1. bare C54-TiSi2(001), surface Ti atom (bonded to 7 Si, and to N of the adsorbate; 0.1 Å below the adsorbate-free surface's top heavy atom) beside intact adsorbed N2, coverage 0.64 per nm²: PBEsol ΔSCF on r2SCAN+rVV10 geometries (remark: its lab check passed, but had no case like this; the thin slab distorts; the surface is metastable, as it has a lower form; its calibration, in a metal, may not carry over; a bond of the surface opens) core-level Ti 2p3/2 binding energy (from the Fermi level, calibrated to one measured line) 453.71 eV